Simulation summary

At the DFT-PBEsol level, Ca$_{6}$PtAg (space group Amm2) shows a Debye temperature from elastic constants of 197.4 K. At the PET-MAD-S 1.6 (machine-learned potential) level, Cd2SnS3 (space group Immm) shows a Debye temperature from elastic constants of 271.2 K. According to DFT (LDA), Ba3OS2 (space group P-3m1) has a Debye temperature from elastic constants of 249.7 K. At the DFT-HSE06 level, AuZn$_{2}$AlTe$_{4}$ (space group I-42m) shows a Debye temperature from elastic constants of 209.8 K. According to DFT-PBEsol, LiLa$_{2}$AuO$_{2}$Se$_{2}$ (space group P-4m2) has a Debye temperature from elastic constants of 268.1 K. According to DFT-PBEsol, LaNiCu2 (space group R3m) has a Debye temperature from elastic constants of 259.2 K. At the DFT-PBEsol level, TaW$_{2}$S$_{4}$ (space group C2/m) shows a Debye temperature from elastic constants of 384.3 K. At the LC-ωPBE level, MgVO$_{2}$ (space group C2/m) shows a Debye temperature from elastic constants of 802.0 K. According to PET-MAD-S 1.6 (machine-learned potential), ordered InAs$_{0.6}$Sb$_{0.4}$ (space group Imm2) has a Debye temperature from elastic constants of 213.3 K. According to DFT-PBEsol, Pb2ZrTiO6 (space group Pm) has a Debye temperature from elastic constants of 257.8 K. At the PET-OMat-S (machine-learned potential) level, Al$_{5}$N$_{2}$P$_{3}$ (space group Imm2) shows a Debye temperature from elastic constants of 608.7 K. At the DFT-PBEsol level, TaTiMo$_{2}$Si$_{4}$ (space group Pm) shows a Debye temperature from elastic constants of 513.6 K. According to DFT-PBEsol, NbRhNi$_{2}$ (space group P4/mmm) has a Debye temperature from elastic constants of 490.2 K. At the DFT-PBEsol level, GaAl$_{4}$As$_{3}$N$_{2}$ (space group R3m) shows a Debye temperature from elastic constants of 379.4 K. At the DFT-HSE06 level, Zn4CsP2As (space group P4/mmm) shows a Debye temperature from elastic constants of 259.4 K. According to DFT-PBEsol, InGaPoSe$_{2}$ (space group Cc) has a Debye temperature from elastic constants of 147.1 K. According to PET-OMAD-S (machine-learned potential), Mg2BeHgZn2S6 (space group #5) has a Debye temperature from elastic constants of 315.5 K. According to DFT-PBEsol, BaCaAuAg (space group F-43m) has a Debye temperature from elastic constants of 137.9 K. According to DFT-r2SCAN, Cu$_{2}$InGaO$_{4}$ (space group C2/m) has a Debye temperature from elastic constants of 409.4 K. At the MACE-MPA-0 (machine-learned potential) level, barium gallate (space group Ama2) shows a Debye temperature from elastic constants of 338.8 K. At the Stillinger-Weber (force field) level, Cd4S3Te (space group Pmn21) shows a Debye temperature from elastic constants of 282.8 K. At the DFT-PBEsol level, Cd$_{2}$HgZnS$_{4}$ (space group R3m) shows a Debye temperature from elastic constants of 219.5 K. According to DFT-HSE06, GdRhH6 (space group R-3m) has a Debye temperature from elastic constants of 446.4 K. According to DFT-PBEsol, Ac$_{4}$N$_{2}$Se$_{3}$ (space group C2/m) has a Debye temperature from elastic constants of 190.4 K.